Computed values

With r2SCAN+rVV10, we obtain for the band of the Si-O stretch of OH bonded to Si (mixed with the bend of OH bonded to Si; motion of the slab's own bonds; 5 modes per cell) at the reacting site before the step O-H* + Hf(NEtMe)4 → O-Hf(NEtMe)3* + HNEtMe on α-cristobalite SiO2(101) with 4.9 single silanols per nm² (1.6 nm² cell) (remark: not checked against measurements) an IIR per cell (E ⊥ surface) of 370 km/mol.
With HSE06, we obtain for Ta on Hf's site next to Y on Hf's site in HfO2 (Pca21) (in its lowest form at each charge) (remark: the supercell may bias an open shell's anisotropy; not checked against measurements) a (+1/0) charge transition level above the VBM at -1.5% hydrostatic volume change of 0.444 eV, a (+1/0) charge transition level above the VBM at +1.5% hydrostatic volume change of 0.467 eV, a (+1/0) charge transition level above the VBM at -2% biaxial strain in the (001) plane of 0.449 eV, a (+1/0) charge transition level above the VBM at +2% biaxial strain in the (001) plane of 0.448 eV, a CTL (+1/0) referenced to the valence band edge at -1% strain, uniaxial loading along [100] of 0.477 eV and a CTL (+1/0) referenced to the valence band edge at +1% strain, uniaxial loading along [100] of 0.438 eV.
Calculations on a Zn–C defect pair (Zn_Si–C_i) in c-Si (net spin moment: 1 μB for charge -1, 0 μB for charge -2, metastable defect configuration for charge -1) with r²SCAN (remark: the same atoms are lower as another defect) yield a generalized coordinate change ΔQ, charge states -1/-2 of 0.86 amu^½ Å and a max. atomic displacement, -1/-2 of 0.10 Å.